First-principles data

Al-site Ag in corundum (aluminum(III) oxide) (charge -1, spin 1/2, about C1 symmetry, nucleus: O with 3 Al at 1.79 to 1.91 Å and 1 Ag at 2.08 Å, 2.08 Å from the atom with the most spin) was studied in HSE06, where its ¹⁷O principal hyperfine coupling constant (smallest in magnitude) equals -9.43 MHz, its intermediate-magnitude principal value of the ¹⁷O hyperfine tensor equals -9.62 MHz, its ¹⁷O A-tensor eigenvalue of largest magnitude equals -43.7 MHz and its core correction A<sub>1c</sub> to the ¹⁷O Fermi-contact hyperfine coupling equals 8.87 MHz. Within HSE06, Hf-site Mn in ordered Hf<sub>0.5</sub>Zr<sub>0.5</sub>O<sub>2</sub> (Pc) (polar orthorhombic phase, Hf and Zr in alternate (001) planes, charge -2, spin 5/2, about C1 symmetry, nucleus: O with 2 Zr at 2.11 to 2.19 Å, 1 Mn at 2.17 Å and 1 Hf at 2.18 Å, 2.17 Å from the atom with the most spin) is found to have a ¹⁷O principal hyperfine coupling constant (smallest in magnitude) of -5.09 MHz, an intermediate-magnitude principal value of the ¹⁷O hyperfine tensor of -5.24 MHz, a ¹⁷O A-tensor eigenvalue of largest magnitude of -8.15 MHz and a core correction A<sub>1c</sub> to the ¹⁷O Fermi-contact hyperfine coupling of 0.45 MHz. A pair made of Zr-site Ti and Zr-site La in monoclinic zirconium(IV) oxide (P2<sub>1</sub>/c) (charge -2, spin 1/2, about C1 symmetry, nucleus: O with 2 Zr at 2.03 to 2.06 Å and 1 Ti at 2.10 Å, 2.1 Å from the atom with the most spin) was studied in HSE06, where its ¹⁷O principal hyperfine coupling constant (smallest in magnitude) equals -0.83 MHz, its intermediate-magnitude principal value of the ¹⁷O hyperfine tensor equals 3.68 MHz, its ¹⁷O A-tensor eigenvalue of largest magnitude equals 4.08 MHz and its core correction A<sub>1c</sub> to the ¹⁷O Fermi-contact hyperfine coupling equals -0.03 MHz. A pair made of Ga-site Sn and Ga-site Ca in beta-gallium sesquioxide (C2/m) (charge +1, spin 1/2, on the Ga site with 6 O at a mean 2.00 Å and the Ga site with 6 O at a mean 2.00 Å, about C1 symmetry, nucleus: O with 3 Ga at 1.84 to 1.97 Å, 2.78 Å from the atom with the most spin) was studied in HSE06, where its ¹⁷O principal hyperfine coupling constant (smallest in magnitude) equals -2.18 MHz, its intermediate-magnitude principal value of the ¹⁷O hyperfine tensor equals -2.46 MHz, its ¹⁷O A-tensor eigenvalue of largest magnitude equals -38.4 MHz and its core correction A<sub>1c</sub> to the ¹⁷O Fermi-contact hyperfine coupling equals 10.0 MHz. Within HSE06, W on Hf's site next to interstitial H in monoclinic HfO2 (P21/c) (charge -1, spin 1, about C1 symmetry, nucleus: O with 3 Hf at 2.15 to 2.19 Å and 1 W at 2.28 Å, 2.28 Å from the atom with the most spin) is found to have a ¹⁷O principal hyperfine coupling constant (smallest in magnitude) of -3.65 MHz, an intermediate-magnitude principal value of the ¹⁷O hyperfine tensor of -6.32 MHz, a ¹⁷O A-tensor eigenvalue of largest magnitude of -13.0 MHz and a core correction A<sub>1c</sub> to the ¹⁷O Fermi-contact hyperfine coupling of 1.75 MHz.